{"formula": "Ta2Pd", "sg": "I4/mcm", "case": "on the lattice of Ta2Ni", "xc": "DFT-PBEsol", "phonon resistivity ρph perpendicular to c at T = 300 K [μΩ cm]": 65.71, "c-axis electron-phonon resistivity at 300 K [μΩ cm]": 41.22, "total EPC strength λ": 0.844, "electronic MFP λe (T = 300 K) [nm]": 2.049}
{"formula": "hexagonal MoN", "sg": "No. 194", "xc": "DFT-PBEsol", "phonon resistivity ρph perpendicular to c at T = 300 K [μΩ cm]": 11.26, "c-axis electron-phonon resistivity at 300 K [μΩ cm]": 43.72, "total EPC strength λ": 0.638, "electronic MFP λe (T = 300 K) [nm]": 5.380}
{"formula": "trigonal Hf3ZrN2S2", "sg": "No. 156", "xc": "DFT-r2SCAN", "phonon resistivity ρph perpendicular to c at T = 300 K [μΩ cm]": 26.10, "c-axis electron-phonon resistivity at 300 K [μΩ cm]": 75.96, "total EPC strength λ": 0.788, "electronic MFP λe (T = 300 K) [nm]": 3.762}
{"formula": "tetragonal HfZr3P2", "sg": "No. 107", "case": "cell parameters taken from HfTi3P2", "xc": "DFT-r2SCAN", "phonon resistivity ρph perpendicular to c at T = 300 K [μΩ cm]": 18.01, "c-axis electron-phonon resistivity at 300 K [μΩ cm]": 29.78, "total EPC strength λ": 0.478, "electronic MFP λe (T = 300 K) [nm]": 6.671}
{"formula": "tetragonal TiMoRh3Co3", "sg": "No. 115", "xc": "DFT-r2SCAN", "phonon resistivity ρph perpendicular to c at T = 300 K [μΩ cm]": 11.69, "c-axis electron-phonon resistivity at 300 K [μΩ cm]": 17.89, "total EPC strength λ": 0.252, "electronic MFP λe (T = 300 K) [nm]": 9.304}
{"formula": "NbCu2Al", "sg": "P4mm", "xc": "DFT-r2SCAN", "phonon resistivity ρph perpendicular to c at T = 300 K [μΩ cm]": 10.35, "c-axis electron-phonon resistivity at 300 K [μΩ cm]": 12.54, "total EPC strength λ": 0.236, "electronic MFP λe (T = 300 K) [nm]": 11.95}
{"formula": "tetragonal ZrInAl2", "sg": "No. 123", "xc": "DFT-r2SCAN", "phonon resistivity ρph perpendicular to c at T = 300 K [μΩ cm]": 16.41, "c-axis electron-phonon resistivity at 300 K [μΩ cm]": 14.15, "total EPC strength λ": 0.550, "electronic MFP λe (T = 300 K) [nm]": 6.915}
{"formula": "trigonal LiAu2ZnAl", "sg": "No. 156", "case": "cell parameters taken from MgAu2ZnAl", "xc": "DFT-PBEsol", "phonon resistivity ρph perpendicular to c at T = 300 K [μΩ cm]": 14.87, "c-axis electron-phonon resistivity at 300 K [μΩ cm]": 9.680, "total EPC strength λ": 0.563, "electronic MFP λe (T = 300 K) [nm]": 8.686}
{"formula": "hexagonal NbMo2AlC2", "sg": "No. 194", "xc": "DFT-r2SCAN", "phonon resistivity ρph perpendicular to c at T = 300 K [μΩ cm]": 36.34, "c-axis electron-phonon resistivity at 300 K [μΩ cm]": 94.37, "total EPC strength λ": 0.715, "electronic MFP λe (T = 300 K) [nm]": 2.822}
{"formula": "tetragonal WMoSi4", "sg": "No. 123", "xc": "DFT-r2SCAN", "phonon resistivity ρph perpendicular to c at T = 300 K [μΩ cm]": 15.69, "c-axis electron-phonon resistivity at 300 K [μΩ cm]": 10.65, "total EPC strength λ": 0.087, "electronic MFP λe (T = 300 K) [nm]": 42.32}
{"formula": "tetragonal ZrNbGe2Sb2", "sg": "No. 99", "xc": "DFT-r2SCAN", "phonon resistivity ρph perpendicular to c at T = 300 K [μΩ cm]": 21.87, "c-axis electron-phonon resistivity at 300 K [μΩ cm]": 114.7, "total EPC strength λ": 0.297, "electronic MFP λe (T = 300 K) [nm]": 9.726}
{"formula": "tetragonal La2RhNiB2N2", "sg": "No. 115", "xc": "DFT-r2SCAN", "phonon resistivity ρph perpendicular to c at T = 300 K [μΩ cm]": 25.73, "c-axis electron-phonon resistivity at 300 K [μΩ cm]": 19.97, "total EPC strength λ": 0.416, "electronic MFP λe (T = 300 K) [nm]": 7.792}
{"formula": "hexagonal Ti2In", "sg": "No. 194", "xc": "DFT-PBEsol", "remark": "doubtful", "phonon resistivity ρph perpendicular to c at T = 300 K [μΩ cm]": 146.2, "c-axis electron-phonon resistivity at 300 K [μΩ cm]": 44.69, "total EPC strength λ": 0.774, "electronic MFP λe (T = 300 K) [nm]": 1.445}
{"formula": "tetragonal ZrIn2Zn", "sg": "No. 139", "xc": "DFT-r2SCAN", "phonon resistivity ρph perpendicular to c at T = 300 K [μΩ cm]": 29.79, "c-axis electron-phonon resistivity at 300 K [μΩ cm]": 28.26, "total EPC strength λ": 0.555, "electronic MFP λe (T = 300 K) [nm]": 4.337}
{"formula": "tetragonal WRu3", "sg": "No. 139", "xc": "DFT-r2SCAN", "phonon resistivity ρph perpendicular to c at T = 300 K [μΩ cm]": 15.08, "c-axis electron-phonon resistivity at 300 K [μΩ cm]": 13.31, "total EPC strength λ": 0.650, "electronic MFP λe (T = 300 K) [nm]": 5.283}
{"formula": "tetragonal HfNb2Mo3", "sg": "No. 123", "xc": "DFT-r2SCAN", "phonon resistivity ρph perpendicular to c at T = 300 K [μΩ cm]": 11.96, "c-axis electron-phonon resistivity at 300 K [μΩ cm]": 18.84, "total EPC strength λ": 0.618, "electronic MFP λe (T = 300 K) [nm]": 5.710}
{"formula": "TiTaHfRu3", "sg": "P3m1", "case": "on the lattice of TiTaNbRu3", "xc": "DFT-r2SCAN", "phonon resistivity ρph perpendicular to c at T = 300 K [μΩ cm]": 23.13, "c-axis electron-phonon resistivity at 300 K [μΩ cm]": 19.18, "total EPC strength λ": 0.381, "electronic MFP λe (T = 300 K) [nm]": 10.51}
{"formula": "hexagonal Sc2MoB6", "sg": "No. 191", "xc": "DFT-r2SCAN", "phonon resistivity ρph perpendicular to c at T = 300 K [μΩ cm]": 13.28, "c-axis electron-phonon resistivity at 300 K [μΩ cm]": 16.40, "total EPC strength λ": 0.239, "electronic MFP λe (T = 300 K) [nm]": 22.45}
{"formula": "trigonal HfTiBS", "sg": "No. 164", "xc": "DFT-r2SCAN", "phonon resistivity ρph perpendicular to c at T = 300 K [μΩ cm]": 20.20, "c-axis electron-phonon resistivity at 300 K [μΩ cm]": 143.2, "total EPC strength λ": 0.378, "electronic MFP λe (T = 300 K) [nm]": 5.266}
{"formula": "tetragonal RuCoNiAl3", "sg": "No. 99", "case": "+2% biaxial strain parallel to (001)", "xc": "DFT-r2SCAN", "phonon resistivity ρph perpendicular to c at T = 300 K [μΩ cm]": 9.356, "c-axis electron-phonon resistivity at 300 K [μΩ cm]": 9.797, "total EPC strength λ": 0.149, "electronic MFP λe (T = 300 K) [nm]": 22.47}
{"formula": "tetragonal Y4Sc", "sg": "No. 87", "case": "cell parameters taken from La4Sc", "xc": "DFT-PBEsol", "phonon resistivity ρph perpendicular to c at T = 300 K [μΩ cm]": 66.28, "c-axis electron-phonon resistivity at 300 K [μΩ cm]": 48.56, "total EPC strength λ": 0.537, "electronic MFP λe (T = 300 K) [nm]": 2.322}
{"formula": "trigonal Sc3HfAl2C2", "sg": "No. 156", "xc": "DFT-PBEsol", "remark": "doubtful", "phonon resistivity ρph perpendicular to c at T = 300 K [μΩ cm]": 79.42, "c-axis electron-phonon resistivity at 300 K [μΩ cm]": 2718, "total EPC strength λ": 1.265, "electronic MFP λe (T = 300 K) [nm]": 1.551}
{"formula": "tetragonal SrMg6Al2", "sg": "No. 123", "xc": "DFT-r2SCAN", "phonon resistivity ρph perpendicular to c at T = 300 K [μΩ cm]": 10.24, "c-axis electron-phonon resistivity at 300 K [μΩ cm]": 11.64, "total EPC strength λ": 0.287, "electronic MFP λe (T = 300 K) [nm]": 15.68}
{"formula": "tetragonal Pd4CuIn3", "sg": "No. 123", "xc": "DFT-r2SCAN", "phonon resistivity ρph perpendicular to c at T = 300 K [μΩ cm]": 8.189, "c-axis electron-phonon resistivity at 300 K [μΩ cm]": 9.600, "total EPC strength λ": 0.327, "electronic MFP λe (T = 300 K) [nm]": 14.41}